Si<sub>4</sub>O<sub>5</sub>N<sub>2</sub>/Si(001) interface, model's only Si atom bonded to three N and one Si in the Si in a stack
functional: PBEsol on HSE06 geometries
remark: atoms' shifts narrowly missed their lab check; one small model of the interface; the frozen core made Si's shifts 12% too large in test molecules
initial-state Si 2p binding-energy shift (relative to the mean line inside the Si): 1.38 eV